compound	symmetry	system	functional	remark	volume per atom [A^3/atom]
MoSSe	No. 8	at a pressure of 2 GPa	GFN1-xTB (tight binding)	doubtful: it relaxed to a cell whose proportions differ from the given one's by over 8%	18